According to DFT-PBE, Er2V12GaGe11 (space group P-6m2) has a volume of 15.6 Å³ per atom.
According to AM05, PdNi (space group P-6m2) (+0.75% biaxial strain in the (10-10) plane) has a density of electronic states g(E) within roughly 0.2 eV on either side of the Fermi level of 1.961 states/eV per atom, a Fermi velocity averaged over the Fermi surface of 2.053 10⁵ m/s, a DOS spin polarization near E_F of -81.26 %, a highest spin moment of any atom of 0.817 Bohr magnetons, an E_strain of 1.324 meV per atom and an average in-plane normal stress (+ tensile, − compressive) of 2.221 GPa.